crystal & symmetry & method & calculated band gap [eV] \\
\hline
GePtSe & Pca2$_1$ & r2SCAN+rVV10 & 0.65 \\
Hg3Ga4Se9 & P1 & r2SCAN+rVV10 & 1.17 \\
BeNi$_2$Si & P2$_1$ & PBE & 0.00 \\
CoCs$_4$I$_2$S$_2$ & Immm & r2SCAN+rVV10 & 1.32 \\
lithium hydrosulfide (LiHS) & P4$_1$22 & HSE06 & 4.60 \\
AgCl$_4$Cs$_2$ & Cmce & HSEsol & 1.30 \\
Na3Ba2NbN4 & C2/c & r2SCANh & 3.08 \\
In$_2$Nb$_2$S$_3$Tl$_{13}$ & P$\bar{6}$m2 & r2SCAN & 0.00 \\
F$_4$Rb$_3$SbSe$_2$ & C2 & GW (G₀W₀@HSE06) & 4.28 \\
BiCa$_2$Pt$_2$ & C2/c & r2SCAN & 0.00 \\
AlBaF$_6$Rb & F$\bar{4}$3m & DD-r2SCANH with spin-orbit coupling & 13.67 \\
ordered Na$_{0.5}$Li$_{0.5}$BaF$_3$ & P4/mbm & r2SCAN & 7.18 \\
BiIrSe & Pca2$_1$ & HSE06 & 1.12 \\
BaN$_2$OW & Amm2 & HSE06 & 2.16 \\
Lu$_2$O$_4$Pb & Cmcm & an optimally tuned hybrid with spin-orbit coupling & 3.69 \\
cesium hexafluorogermanate (Cs$_2$GeF$_6$) & P4$_2$/mnm & HSE06 & 7.92 \\